First-principles data

Compound, Space group, System, Functional, Remark, E_surf [J m-2]
quicksilver, "P6/mmm, #191", "(11-20) face, 14.0 Å slab", GGA-PBEsol, doubtful: it includes the strain energy of another functional's geometry, 0.38